Calculated properties

[DFT-r2SCAN] scheelite-type LuVO4 [I41/a], +3% shear strain between [100] and [001]: lowest zone-centre optic mode frequency (negative when imaginary) = 111.7 cm⁻¹, one-third of the trace of the high-frequency dielectric tensor = 4.847, directionally averaged long-wavelength refractive index = 2.202
[MACE-MPA-0 (machine-learned potential)] GeP2 [#205]: lowest zone-centre optic mode frequency (negative when imaginary) = 90.32 cm⁻¹
[GFN1-xTB (tight binding)] InGaAl3P5 [Imm2]: lowest zone-centre optic mode frequency (negative when imaginary) = 55.58 cm⁻¹
[PET-MAD-S 1.6 (machine-learned potential)] NbTi2Mo [#225]: lowest zone-centre optic mode frequency (negative when imaginary) = 126.7 cm⁻¹